Calculated properties

LAK ΔSCF on r2SCAN geometries run on amorphous In-Ga-Zn-O (In:Ga:Zn = 1:1:4), Zn atom (neighbours O at 1.87, 1.88 and 1.88 Å; nearest metal Zn at 2.99 Å; 2.47 Å from the defect) at an O vacancy (charge +2; the missing O was bonded to 4 Zn; nearest metals Zn at 1.9 Å, Zn at 2.0 Å, Zn at 2.2 Å, Zn at 2.5 Å and Zn at 3.4 Å) (remark: not checked against measurements; a learned potential made the glass; includes a lasting rearrangement of the glass; without the cell's charged background, about 0.2 eV higher per unit of positive charge) finished: Zn 2p core-level shift (CLS) from the mean Zn binding energy in the pristine film = 0.76 eV
LAK ΔSCF on r2SCAN geometries run on non-crystalline In-Zn oxide of metal composition In:Zn = 1:3, Zn atom (with a share of the trapped electrons; neighbours O at 1.97, 2.00 and 2.09 Å; nearest metal Zn at 2.57 Å; 1.78 Å from the defect) at an O vacancy (charge 0; the missing O was bonded to 1 In and 3 Zn; nearest metals Zn at 1.6 Å, Zn at 1.8 Å, Zn at 1.8 Å, In at 2.6 Å and Zn at 3.1 Å) (remark: not checked against measurements; a learned potential made the glass) finished: Zn 2p core-level shift (CLS) from the mean Zn binding energy in the pristine film = -0.35 eV
HSE06 ΔSCF on r2SCAN geometries run on non-crystalline In-Zn oxide of metal composition In:Zn = 1:2, Zn atom (neighbours O at 1.94, 1.98 and 1.99 Å; H at 1.67 Å; nearest metal Zn at 2.98 Å; 1.67 Å from the defect) at an O vacancy holding one H (charge -1; as H on metal; the missing O was bonded to 3 In and 1 Zn; nearest metals In at 2.2 Å, In at 2.2 Å, Zn at 2.3 Å, In at 2.3 Å and In at 3.1 Å) (remark: not checked against measurements; a learned potential made the glass; it may ionize in a larger cell; metals trap two of the electrons, and in HSE06 such forms are almost never as stable as charge +1; without the cell's charged background, about 0.2 eV higher per unit of positive charge) finished: Zn 2p core-level shift (CLS) from the mean Zn binding energy in the pristine film = -0.08 eV
r2SCAN ΔSCF run on non-crystalline Ga-Zn oxide of metal composition Ga:Zn = 1:1, Zn atom (neighbours O at 1.89, 1.98, 1.99 and 2.20 Å; nearest metal Ga at 2.82 Å; 2.29 Å from the defect) at an O vacancy (charge +2; the missing O was bonded to 2 Ga and 1 Zn; nearest metals Ga at 1.7 Å, Ga at 2.0 Å, Zn at 2.3 Å, Ga at 2.6 Å and Ga at 2.7 Å) (remark: not checked against measurements; a learned potential made the glass; without the cell's charged background, about 0.2 eV higher per unit of positive charge) finished: Zn 2p core-level shift (CLS) from the mean Zn binding energy in the pristine film = 0.96 eV
LAK ΔSCF on r2SCAN geometries run on amorphous In-Ga-Zn oxide (In:Ga:Zn = 3:2:1), Zn atom (with a share of the trapped electrons; neighbours O at 1.96, 2.06 and 2.16 Å; nearest metal Ga at 2.33 Å; 1.83 Å from the defect) at an O vacancy holding one H (charge -1; as H on metal; the missing O was bonded to 1 In, 1 Ga and 2 Zn; nearest metals Ga at 1.8 Å, Zn at 1.8 Å, In at 2.4 Å, Zn at 2.4 Å and Ga at 2.6 Å) (remark: not checked against measurements; a learned potential made the glass; it may ionize in a larger cell; metals trap two of the electrons, and in HSE06 such forms are almost never as stable as charge +1; without the cell's charged background, about 0.2 eV higher per unit of positive charge) finished: Zn 2p core-level shift (CLS) from the mean Zn binding energy in the pristine film = -0.07 eV
r2SCAN ΔSCF run on zinc-blende ZnSe, point defect Pb_Zn, charge +2, atom: Zn with 4 Se at 2.42 to 2.53 Å, 4.1 Å from the defect (remark: such values missed their lab check, which had only other elements) finished: EB(Zn 2p) − EB(Zn 2p, perfect crystal) = 0.71 eV, initial-state contribution to the Zn 2p core-level shift relative to the perfect crystal = 0.75 eV, final-state contribution to the Zn 2p core-level shift relative to the perfect crystal = -0.04 eV
LAK ΔSCF on r2SCAN geometries run on non-crystalline Ga-Zn oxide of metal composition Ga:Zn = 1:5, Zn atom (neighbours O at 1.93, 1.99 and 2.13 Å; H at 1.61 Å; nearest metal Ga at 2.69 Å; 1.61 Å from the defect) at an O vacancy holding one H (charge -1; as H on metal; the missing O was bonded to 1 Ga and 3 Zn; nearest metals Ga at 1.6 Å, Zn at 1.8 Å, Zn at 2.1 Å, Zn at 2.7 Å and Ga at 3.2 Å) (remark: not checked against measurements; a learned potential made the glass; metals trap two of the electrons, and in HSE06 such forms are almost never as stable as charge +1; without the cell's charged background, about 0.2 eV higher per unit of positive charge) finished: Zn 2p core-level shift (CLS) from the mean Zn binding energy in the pristine film = 0.34 eV
HSE06 ΔSCF on r2SCAN geometries run on amorphous In-Ga-Zn-O (In:Ga:Zn = 5:1:6), Zn atom (neighbours O at 1.94, 2.00 and 2.01 Å; H at 1.73 Å; nearest metal Zn at 2.99 Å; 1.73 Å from the defect) at an O vacancy holding two H (charge 0; as two H on metals; the missing O was bonded to 4 Zn; nearest metals Zn at 1.9 Å, Zn at 1.9 Å, Zn at 1.9 Å, Zn at 2.2 Å and Ga at 3.5 Å) (remark: not checked against measurements; a learned potential made the glass) finished: Zn 2p core-level shift (CLS) from the mean Zn binding energy in the pristine film = 0.26 eV
r2SCAN ΔSCF on HSE06 geometries run on non-crystalline Al₂O₃ layer over a non-crystalline In₃GaZn₂O₈ underlayer, Zn atom (bonded to 4 O at 1.87 to 2.01 Å; 2.2 Å from the defect's centre; 2.6 Å into the amorphous In3GaZn2O8 from the interface) at an O vacancy (charge +2; 1.1 Å into the amorphous In3GaZn2O8 from the interface) in a stack (remark: atoms' shifts narrowly missed their lab check; one small model of the interface; includes a wider rearrangement of the stack) finished: Zn 2p BE shift vs. the same atom without the defect = 0.51 eV
HSE06 ΔSCF on r2SCAN geometries run on amorphous In-Ga-Zn-O (In:Ga:Zn = 3:1:1), Zn atom (neighbours O at 2.04, 2.05, 2.05 and 2.27 Å; H at 1.92 Å; nearest metal In at 3.13 Å; 1.92 Å from the defect) at interstitial H (charge -1; as H on metal; nearest metals Zn at 1.9 Å, In at 1.9 Å, In at 2.1 Å, In at 3.1 Å and In at 3.2 Å) (remark: not checked against measurements; a learned potential made the glass; usually not the lowest form at this charge; includes a lasting rearrangement of the glass; without the cell's charged background, about 0.2 eV higher per unit of positive charge) finished: Zn 2p core-level shift (CLS) from the mean Zn binding energy in the pristine film = 0.27 eV
HSE06 ΔSCF on r2SCAN geometries run on amorphous In-Zn oxide (In:Zn = 2:1), Zn atom (neighbours O at 1.83, 1.85 and 2.01 Å; nearest metal In at 2.82 Å; 3.11 Å from the defect) at interstitial H (charge +1; as a hydroxyl; nearest metals Zn at 2.5 Å, In at 2.6 Å, In at 2.7 Å, In at 3.1 Å and Zn at 3.1 Å) (remark: not checked against measurements; a learned potential made the glass; includes a lasting rearrangement of the glass; without the cell's charged background, about 0.2 eV higher per unit of positive charge) finished: Zn 2p core-level shift (CLS) from the mean Zn binding energy in the pristine film = 0.77 eV
LAK ΔSCF on r2SCAN geometries run on amorphous Ga-Zn oxide (Ga:Zn = 1:2), Zn atom (neighbours O at 1.89, 1.92, 1.98 and 2.06 Å; nearest metal Zn at 3.00 Å; 2.43 Å from the defect) at interstitial H (charge +1; as a hydroxyl; nearest metals Ga at 2.3 Å, Zn at 2.4 Å, Ga at 2.4 Å, Ga at 2.6 Å and Zn at 2.7 Å) (remark: not checked against measurements; a learned potential made the glass; without the cell's charged background, about 0.2 eV higher per unit of positive charge) finished: Zn 2p core-level shift (CLS) from the mean Zn binding energy in the pristine film = 0.08 eV
HSE06 ΔSCF on r2SCAN geometries run on amorphous In-Ga-Zn-O (In:Ga:Zn = 1:3:6), Zn atom (neighbours O at 1.98, 2.02 and 2.03 Å; H at 1.69 Å; nearest metal Zn at 2.86 Å; 1.69 Å from the defect) at an O vacancy holding one H (charge -1; as H on metal; the missing O was bonded to 1 Ga and 3 Zn; nearest metals Zn at 1.5 Å, Ga at 1.7 Å, Zn at 2.0 Å, Zn at 2.3 Å and Ga at 3.5 Å) (remark: not checked against measurements; a learned potential made the glass; metals trap two of the electrons, and in HSE06 such forms are almost never as stable as charge +1; without the cell's charged background, about 0.2 eV higher per unit of positive charge) finished: Zn 2p core-level shift (CLS) from the mean Zn binding energy in the pristine film = 0.40 eV
r2SCAN ΔSCF run on wurtzite aluminum nitride, Ti_Al–Zn_Al pair, charge 0, atom: Zn with 4 N at 2.00 to 2.07 Å, part of the defect (remark: such values missed their lab check, which had only other elements) finished: ΔEB(Zn 2p) relative to Zn_Al (q = -1) = 0.64 eV, Zn 2p initial-state CLS vs. Zn_Al (q = -1) = 0.71 eV, Zn 2p XPS shift due to final-state effects (referenced to zinc substituting for aluminum in the -1 charge state) = -0.07 eV
HSE06 ΔSCF on r2SCAN geometries run on amorphous In-Ga-Zn oxide (In:Ga:Zn = 1:3:2), Zn atom (neighbours O at 1.92, 1.97, 2.00 and 2.20 Å; nearest metal Ga at 2.89 Å; 2.12 Å from the defect) at an O vacancy (charge +2; the missing O was bonded to 2 Ga and 1 Zn; nearest metals Ga at 1.9 Å, Zn at 2.1 Å, Ga at 2.6 Å, Ga at 3.2 Å and Zn at 3.3 Å) (remark: not checked against measurements; a learned potential made the glass; without the cell's charged background, about 0.2 eV higher per unit of positive charge) finished: Zn 2p core-level shift (CLS) from the mean Zn binding energy in the pristine film = 0.77 eV
r2SCAN ΔSCF run on non-crystalline In-Zn oxide of metal composition In:Zn = 5:1, Zn atom (neighbours O at 1.95, 1.96, 2.02 and 2.05 Å; nearest metal Zn at 3.10 Å), melt-quench model no. 7, without defects (remark: not checked against measurements; a learned potential made the glass) finished: Zn 2p core-level shift (CLS) from the mean Zn binding energy in the pristine film = 0.02 eV
LAK ΔSCF on r2SCAN geometries run on InGaZnO₄ (amorphous, low density, 5.53 g/cm³), Zn atom (neighbours O at 1.94, 1.97, 1.99 and 2.10 Å; nearest metal Zn at 2.93 Å; 3.66 Å from the defect) at interstitial H (charge +1; as a hydroxyl; nearest metals Ga at 2.3 Å, Zn at 2.3 Å, Zn at 2.7 Å, Ga at 2.8 Å and In at 3.0 Å) (remark: not checked against measurements; a learned potential made the glass; without the cell's charged background, about 0.2 eV higher per unit of positive charge) finished: Zn 2p core-level shift (CLS) from the mean Zn binding energy in the pristine film = 0.55 eV